Computed values

half-Heusler TiPtGe in #216, temperature: 300 by Boltzmann equation in PET-OMat, on a structure that the potential relaxed and DFT didn't -> mean lattice thermal conductivity at 300 K by the Boltzmann equation in a learned potential 21.45 W/(m K), lattice thermal conductivity in its best direction at 300 K by the Boltzmann equation in a learned potential 21.45 W/(m K), lattice thermal conductivity in its worst direction at 300 K by the Boltzmann equation in a learned potential 21.45 W/(m K), ratio of the best direction's lattice thermal conductivity to the worst's at 300 K by the Boltzmann equation in a learned potential 1.00, mean lattice thermal conductivity with one isotope of each element at 300 K by the Boltzmann equation in a learned potential 22.13 W/(m K), mean width of the phonons, as a share of their frequency, at 300 K by the Boltzmann equation in a learned potential 0.46 %
NbIBr$_{3}$ in #71 by r²SCAN+rVV10 -> formation energy -0.9 eV/atom
SiTeS in #14 by strained cells' levels (r²SCAN, without spin-orbit coupling) -> holes' deformation potential 0.6 eV
Tl$_{5}$Pb$_{4}$ in #139 by r²SCAN -> bulk modulus 34 GPa
NbCuSi in P4/nmm by linear response in PBEsol -> electron-phonon coupling λ 0.13
ZrAl4C4 in P-3m1 by r²SCAN -> volume 12 Å³/atom
TaMo$_{8}$ in #139 by r²SCAN -> volume 16 Å³/atom
ThNiGe$_{3}$ in #10, (1 1 0) surface plane, non-spin-polarized by r²SCAN -> surface energy 1.1 J/m2
Cu$_{2}$MgSiS$_{4}$ in #31 by DD-RSH-CAM with spin-orbit coupling -> theoretical excess of the least direct gap over the band gap by DD-RSH-CAM 0.00 eV
Al$_{6}$C$_{3}$N$_{2}$ in #166 by r²SCAN+rVV10 -> net magnetic moment 0.0 μB/atom
LaMgCu$_{2}$ in #194 by r²SCAN -> net magnetic moment 0.0 μB/atom
Tb$_{3}$Co$_{7}$Be$_{2}$ in #166 by r²SCAN -> formation energy -0.2 eV/atom
BaY$_{2}$Se$_{3}$ in #164 by r²SCAN -> formation energy -2.1 eV/atom
Rh3In2S2 in R-3m by r²SCAN -> volume 18 Å³/atom
K5Bi2Sb2 in C2/m, wavelength: 633, thickness: 10 by r²SCAN, from the optical spectrum -> plasma energy of the free electrons 1.17 eV
Sr4MgIn3 in R-3m by r²SCAN -> bulk modulus 28 GPa
chalcopyrite ZnSiAs$_{2}$, temperature: 600, bands: hse06, doping: 20 by Boltzmann transport with scattering in proportion to the density of states (r²SCAN's bands fitted to HSE06's, with spin-orbit coupling) -> Seebeck coefficient with 10²⁰ electrons per cm³ at 600 K, with scattering in proportion to the density of states -129 μV/K, Seebeck coefficient with 10²⁰ holes per cm³ at 600 K, with scattering in proportion to the density of states 93 μV/K
BiSc3Te2 in Immm by r²SCAN+rVV10 -> density 6.44 g/cm³, energy above competing phases 50 meV/atom, cohesive energy 4.50 eV/atom, states at Fermi level 0.62 per eV per atom
Ir$_{3}$Sn$_{7}$ in #229 by PBEsol -> net magnetic moment 0.0 μB/atom
LiCaZn in #12, (2 0 $\bar{1}$) surface plane by r²SCAN -> surface energy 0.5 J/m2
Sn$_{3}$Te$_{4}$ in #166 by r²SCAN+rVV10 -> shear modulus 10 GPa, Young's modulus 27 GPa
SrSc$_{2}$Te$_{4}$ in #62, (1 0 0) surface plane by r²SCAN -> ionization energy 4.6 eV
SnAs in #221 by r²SCAN -> density 7.10 g/cm³, energy above competing phases 393 meV/atom, cohesive energy 2.72 eV/atom, states at Fermi level 0.54 per eV per atom
ScNb$_{3}$C$_{4}$ in #12 by r²SCAN -> net magnetic moment 0.0 μB/atom